Calculated properties

Q: What does r2SCAN give for ordered W0.5Mo2.5Al (100) (P-4m2) (top layer Mo, then WMoAl)?
A: The work function is 4.15 eV.

Task: estimate the HSE06 result for dibarium trisilicate (001) (P21) (top layer O, then Ba, from the bulk band edges).
Answer: electron affinity 0.06 eV

Task: estimate the r2SCAN with HSE06 band edges result for the V_Sn defect in Ag3Sn2Ge3P6 (I-43m) (at the allowed chemical potentials that minimize its formation energy) (remark: further charges may be stable).
Answer: formation energy with Fermi level at valence band top (charge 0) 1.18 eV, formation energy with Fermi level at valence band top (charge -1) 1.21 eV and formation energy with Fermi level at valence band top (charge -2) 1.30 eV

Task: estimate the r2SCAN result for 4H-silicon carbide (10-10) (top layer SiC, then Si2C2).
Answer: outer atoms move out from slab middle (Si) -0.18 Å and outer atoms move out from slab middle (C) -0.13 Å

Task: estimate the r2SCAN+rVV10 with HSE06 band edges result for the V_Sb defect in ordered AlSb0.5As0.5 (P-4m2) (at the allowed chemical potentials that minimize its formation energy) (remark: further charges may be stable).
Answer: formation energy with Fermi level in mid gap 2.62 eV

Q: What does r2SCAN with HSE06 band edges give for the H_i defect in AgTaS3 (silver tantalum sulfide) (Cmcm)?
A: The transition level above valence band (+1/0) is 0.36 eV and the transition level below conduction band (+1/0) is 0.03 eV.

Q: What does r2SCAN give for the (104) surface plane of Ir4Ge5 (iridium germanide) (P-4c2) (top layer Ge, then Ge and Ge)?
A: The work function is 4.76 eV.

Task: estimate the r2SCAN+rVV10 with HSE06 band edges result for the Li_Zn defect in ordered Mg0.5Zn0.5Se (Pmc21) (remark: further charges may be stable).
Answer: emission width at 300 K (electron capture at charge 0) 0.38 eV

Task: estimate the HSE06 result for the (001) surface of RuSi2 (Cmce) (ending in 2 Si over 2 Ru, from the bulk band edges).
Answer: electron affinity 3.53 eV

Q: What does r2SCAN give for the (010) surface plane of K2PdS2 (potassium palladium sulfide) (Immm) (top layer S, then K2Pd)?
A: The surface energy is 0.60 J/m2.

Task: estimate the HSE06 result for the F_O defect in Zn2Ti3O8 (zinc titanium oxide) (P4332) (atomic position 24e: 0.11, 0.14, 0.39) (remark: further charges may be stable).
Answer: transition level above valence band (+1/0) 3.88 eV and transition level below conduction band (+1/0) 0.54 eV

Q: What does r2SCAN give for Zn4B6O13 (110) (I-43m) (top layer half a plane of Zn, then 2 O and, on the other side, top layer half a plane of Zn, then 3 O)?
A: The mean surface energy is 1.25 J/m², the filled surface states above valence top is 0.72 eV, the empty surface states below conduction bottom is 1.11 eV and the mean tensile surface stress averaged over directions is 0.7 N/m.

Task: estimate the r2SCAN+rVV10 result for C6H7ClCoN2O3 (P21/c).
Answer: exfoliation energy 28.2 meV/Å², exfoliation energy 48 meV/atom, exfoliation energy without relaxing the layer 35.7 meV/Å² and layer ionisation energy 5.51 eV

Q: What does r2SCAN with HSE06 band edges give for the Ge_S defect in Ag2GeS3 (Cmc21) (at (0, 0.36, 0.83), Wyckoff 4a)?
A: The unpaired electrons (charge 0) is 0.00 and the unpaired electrons (charge -1) is 1.

Q: What does r2SCAN give for a dilute P solute in BaRu2Ge2 (Fddd) (remark: it replaces Ge; with a chemical potential of -1.17 eV for the replaced atom)?
A: The heat of solution from its element is -2.63 eV.

Q: What does r2SCAN+rVV10 give for ordered Ba0.5Sr0.25Ca0.25Se (111) (P2/m) (top layer Ba2SrCaSe4, then Ba2SrCaSe4)?
A: The outer atoms move out from slab middle (Ca) is -0.23 Å, the outer atoms move out from slab middle (Ba) is 0.04 Å and the outer atoms move out from slab middle (Sr) is -0.09 Å.

Q: What does r2SCAN give for a random mixed crystal of Cu3As0.375Sb0.625Se4 (I-42m)?
A: The mixing energy is 1.4 meV/atom, the interaction parameter is 0.047 eV per shared site, the density is 5.72 g/cm³ and the volume above Vegard's law is 0.0 %.

Task: estimate the r2SCAN result for the V_Si^{0} defect in calcium thiosilicate (Pnma) (at the Si-rich extreme).
Answer: change of net moment 0.0 μB

Task: estimate the r2SCAN with HSE06 band edges result for N on O's site in ScTaO4 (Pnc2) (site 4c at 0.34 0.74 0.56, in the growth that favours it most) (remark: further charges may be stable).
Answer: formation energy with Fermi level in mid gap 1.64 eV

Q: What does r2SCAN give for the (V_Zr + V_O) complex in ordered Hf0.5Zr0.5O2 (Pc) (chemically ordered alloy) (remark: v_O–v_Zr(-6) may not be converged)?
A: The transition level above valence band (-4/-6) is 4.71 eV.

Task: estimate the r2SCAN result for Li4Sr3Si2N6 (110) (C2/m) (top layer half a plane of Sr, then N, from the bulk band edges).
Answer: electron affinity -0.62 eV

Task: estimate the r2SCAN+rVV10 result for CsOH·3H2O (100) (P21/c) (top layer half a plane of H, then half a plane of O, half a plane of H and 2 H).
Answer: filled surface states above valence top 0.66 eV and tensile surface stress averaged over directions 0.3 N/m

Q: What does r2SCAN with HSE06 band edges give for Mo on Ta's site in Ta2O5 (Cm) (site 2a at 0.48 0 0.45) (remark: further charges may be stable)?
A: The emission width at 300 K (hole capture at charge 0) is 0.68 eV.

Q: What does r2SCAN with HSE06 band edges give for Er on Cu's site in Cu2MgSiS4 (Pmn21) (remark: 4f levels left out)?
A: The transition level above valence band (+2/0) is 1.72 eV, the transition level below conduction band (+2/0) is 1.35 eV, the transition level above valence band (0/-2) is 2.60 eV and the transition level below conduction band (0/-2) is 0.47 eV.